Calculated properties

| formula | symmetry | functional | result |
|---|---|---|---|
| rhombohedral RhFeTl2O6 | R3, rhombohedral | r2SCAN+U | closest Fe–O contact distance 2.00 Å; closest Rh–O contact distance 2.03 Å; closest Tl–O contact distance 2.18 Å |
| monoclinic InZnAg6Sr2 | C2/m, monoclinic | r2SCAN | closest Ag–Zn contact distance 2.60 Å; closest Ag–In contact distance 2.77 Å; closest Sr–Ag contact distance 3.36 Å |
| trigonal Sc3P2Te | P-3m1, trigonal | r2SCAN | closest Sc–P contact distance 2.60 Å; closest Sc–Te contact distance 2.98 Å |
| tetragonal ordered Sr0.5Ca0.5RhN | P-4m2, tetragonal | r2SCAN | closest Rh–N contact distance 1.87 Å; closest Ca–N contact distance 2.54 Å; closest Sr–N contact distance 2.72 Å |
| orthorhombic CrW2Ta3 | Cmmm, orthorhombic | r2SCAN | closest Ta–Cr contact distance 2.70 Å; closest Ta–W contact distance 2.76 Å |
| tetragonal ZnFeCr2N | P4/mmm, tetragonal | r2SCAN | closest Fe–N contact distance 1.87 Å; closest Cr–N contact distance 1.99 Å; closest Cr–Zn contact distance 2.73 Å |
| Ca3AgGa3 | C2/m | r2SCAN | closest Ga–Ga contact distance 2.55 Å; closest Ag–Ga contact distance 2.64 Å; closest Ca–Ag contact distance 3.18 Å; closest Ca–Ga contact distance 3.19 Å |
| orthorhombic Al3Zr12Sb | Pmmm, orthorhombic | r2SCAN | closest Zr–Zr contact distance 2.72 Å; closest Zr–Al contact distance 3.08 Å; closest Zr–Sb contact distance 3.12 Å |
| UNi2P2 | I4/mmm | r2SCAN | closest Ni–P contact distance 2.26 Å; closest U–P contact distance 2.97 Å |
| tetragonal Ir3Mo2Mg | P4/mmm, tetragonal | r2SCAN | closest Mo–Ir contact distance 2.67 Å; closest Mg–Ir contact distance 2.76 Å |
| cubic TcNa2O4 | Fd-3m, cubic | r2SCAN | closest Tc–O contact distance 1.77 Å; closest Na–O contact distance 2.38 Å |
| tetragonal Ni4MgSr2Ge3 | P-4m2, tetragonal | r2SCAN | closest Ni–Ge contact distance 2.40 Å; closest Mg–Ni contact distance 2.52 Å; closest Sr–Ni contact distance 3.20 Å |
| orthorhombic Ni4SiB | Pnma, orthorhombic | r2SCAN | closest Ni–B contact distance 2.03 Å; closest Ni–Si contact distance 2.24 Å |
| rhombohedral Fe15Ti2Y2 | R-3m, rhombohedral | r2SCAN | closest Fe–Fe contact distance 2.47 Å; closest Ti–Ti contact distance 2.58 Å; closest Y–Fe contact distance 3.04 Å |
| tetragonal Al3AuY | I4mm, tetragonal | r2SCAN | closest Au–Al contact distance 2.45 Å; closest Y–Al contact distance 3.13 Å |
| tetragonal Pt9HfY2 | P4/mmm, tetragonal | r2SCAN | closest Hf–Pt contact distance 2.80 Å; closest Pt–Pt contact distance 2.80 Å; closest Y–Pt contact distance 2.88 Å |
| orthorhombic AlCa3Sb3 | Pnma, orthorhombic | r2SCAN+rVV10 | closest Al–Sb contact distance 2.70 Å; closest Ca–Sb contact distance 3.11 Å |
| orthorhombic Li2RbAs | Pmmn, orthorhombic | r2SCAN+rVV10 | closest Li–As contact distance 2.60 Å; closest Rb–Li contact distance 3.41 Å |
| orthorhombic UMnO4 | Cmmm, orthorhombic | r2SCAN+U | closest U–O contact distance 1.95 Å; closest Mn–O contact distance 2.08 Å |
| rhombohedral Fe4CuLa3Sr2O15 | R-3m, rhombohedral | r2SCAN+U | closest Fe–O contact distance 1.91 Å; closest Cu–O contact distance 1.96 Å; closest La–O contact distance 2.66 Å; closest Sr–O contact distance 2.74 Å |
| Cs2RbCo(CN)6 | P21/c | r2SCAN | closest C–N contact distance 1.16 Å; closest Co–C contact distance 1.87 Å; closest Rb–N contact distance 2.96 Å; closest Cs–N contact distance 3.22 Å |
| tetragonal RuCoLaP2 | I-4m2, tetragonal | r2SCAN | closest Co–P contact distance 2.26 Å; closest Ru–P contact distance 2.26 Å; closest La–P contact distance 3.19 Å |
| orthorhombic NiMgGeO4 | Imma, orthorhombic | r2SCAN+U | closest Ge–O contact distance 1.77 Å; closest Mg–O contact distance 2.06 Å; closest Ni–O contact distance 2.06 Å |
| orthorhombic CaN2H20B4 | Aea2, orthorhombic | r2SCAN+rVV10 | closest N–H contact distance 1.02 Å; closest B–H contact distance 1.21 Å; closest Ca–H contact distance 2.37 Å |
| trigonal RhMnKCl6 | P312, trigonal | r2SCAN+U+rVV10 | closest Rh–Cl contact distance 2.35 Å; closest Mn–Cl contact distance 2.53 Å; closest K–Cl contact distance 3.07 Å |
| hexagonal NbGaS2 | P-6m2, hexagonal | r2SCAN | closest Nb–S contact distance 2.46 Å; closest Ga–S contact distance 2.62 Å |
| orthorhombic Sn2NiSc3 | Pnma, orthorhombic | r2SCAN | closest Ni–Sn contact distance 2.60 Å; closest Sc–Ni contact distance 2.73 Å |
| YCoRh2C | P4/mmm | r2SCAN | closest Co–C contact distance 1.94 Å; closest Rh–C contact distance 2.09 Å; closest Y–Rh contact distance 2.85 Å |
| monoclinic AgPd2Ca4 | Cm, monoclinic | r2SCAN | closest Pd–Ag contact distance 2.82 Å; closest Pd–Pd contact distance 2.83 Å; closest Ca–Pd contact distance 2.91 Å; closest Ca–Ag contact distance 3.08 Å |
| rhombohedral CrAgTl2I6 | R3, rhombohedral | r2SCAN+U+rVV10 | closest Cr–I contact distance 2.72 Å; closest Ag–I contact distance 2.75 Å; closest Tl–Ag contact distance 3.05 Å; closest Tl–I contact distance 3.46 Å |
| tetragonal Ni3Si | I4/mmm, tetragonal | r2SCAN | closest Ni–Si contact distance 2.42 Å; closest Ni–Ni contact distance 2.43 Å |
| Ge2Nb2O7 | P21 | r2SCAN | closest Nb–O contact distance 1.79 Å; closest Ge–O contact distance 1.86 Å |